{"formula": "isolated neutral Al–Cu atom pair", "case": "lowest-energy state found, zero impact parameter, as a function of c.m. collision energy", "xc": "scalar-relativistic MP2", "remark": "not checked against measurements", "distance of closest approach at 1000 eV [Å]": 0.4519, "distance of closest approach at 3000 eV [Å]": 0.2996}
{"formula": "hydrogen-transfer step H2O* + Me-amd* → OH* + HMe-amd* over Ru(10-15)", "case": "HMe-amd: N,N'-dimethylacetamidine, Me-amd: N,N'-dimethylacetamidinate", "xc": "RPBE//rev-vdW-DF2", "remark": "not checked against measurements", "ΔrE for separately adsorbed species [eV]": -0.15}
{"formula": "surface-hydroxylated m-HfO2(-111) (2.3 OH_t and 2.3 OH_br per nm²)", "case": "S atom (bonded to H and C, and to Hf of the surface; donating an H bond to O) of intact adsorbed EtSH, 0.76 nm⁻² coverage", "xc": "PBEsol ΔSCF on r2SCAN+rVV10 geometries", "remark": "not checked against measurements", "S 2p3/2 core-level shift (CLS) referenced to S bonded to H and C in gas-phase C2H5SH [eV]": -1.05}
{"formula": "a-InGaZnO4 obtained at a quenching rate of 3 K ps⁻¹", "case": "O atom (bonded to 1 In, 1 Ga and 2 Zn; 3.96 Å from the defect) at interstitial H (charge +1; as a hydroxyl; nearest metals Ga at 2.3 Å, Ga at 2.6 Å, In at 2.8 Å, In at 3.1 Å and In at 3.1 Å)", "xc": "LAK on r2SCAN geometries", "remark": "such values missed their lab check; a learned potential made the glass", "C_Q(¹⁷O) [MHz]": 3.39}
{"formula": "diamond cubic Si", "sg": "Fd-3m", "case": "interstitial Tc, in its lowest form at each charge", "xc": "HSE06", "formation energy relative to the unstrained crystal at -1.5% hydrostatic volume strain, charge +1, Fermi energy at the valence band edge [meV]": 21, "formation energy relative to the unstrained crystal at +1.5% hydrostatic volume strain, charge +1, Fermi energy at the valence band edge [meV]": -17, "ΔEf at -2% biaxial strain in the (001) plane, lowest-energy defect orientation, q = +1, EF = E_VBM [meV]": 134, "ΔEf at +2% biaxial strain in the (001) plane, lowest-energy defect orientation, q = +1, EF = E_VBM [meV]": 145, "change in defect formation energy at -1% strain under uniaxial stress along [110] for charge state +1, most favorable orientation, Fermi level at the VBM [meV]": 80, "change in defect formation energy at +1% strain under uniaxial stress along [110] for charge state +1, most favorable orientation, Fermi level at the VBM [meV]": 31}
{"formula": "surface reaction Ta(CH2)(CH3)2Cl2_ads → Ta(CH3)2Cl2_ads + CH2_ads on Al3Ta(110), Al termination", "xc": "harmonic transition-state theory on RPBE//rev-vdW-DF2", "log10 k_fwd (s⁻¹) at 200 °C": 6.9, "log10 k_fwd (s⁻¹) at 300 °C": 7.8, "log10 k_fwd (s⁻¹) at 400 °C": 8.4, "log10 of the reverse reaction rate per site in s⁻¹ at unit coverages and 300 °C": 3.9}
{"formula": "BHCl2* → BHCl* + Cl* on Mo(321)", "xc": "harmonic transition-state theory on optB88-vdW//rev-vdW-DF2", "remark": "the same calculation in rev-vdW-DF2 missed its lab check on barriers", "log10 k_fwd (s⁻¹) at 200 °C": 12.5, "log10 k_fwd (s⁻¹) at 300 °C": 12.6, "log10 k_fwd (s⁻¹) at 400 °C": 12.6, "log10 of the reverse reaction rate per site in s⁻¹ at unit coverages and 300 °C": 0.2, "log10 of the reaction probability per gas-surface collision at 300 °C": 0.0}
{"formula": "PF3 adsorbed on Al/Co-terminated CoAl(110)", "xc": "optB88-vdW//rev-vdW-DF2", "remark": "the same calculation in rev-vdW-DF2 missed its lab check", "energy of adsorption (negative = exothermic) [eV]": -1.90, "formation energy E_f with respect to gaseous HF, PH3 and H2 [eV]": -3.44}